{"compound": "monoclinic Ca7Mn3F20", "space_group": "No. 10", "method": "r²SCAN+U", "net moment [μB/atom]": 0.0}
{"compound": "triclinic CoFe3O6", "space_group": "No. 1", "method": "r²SCAN+U", "density [g/cm³]": 4.95}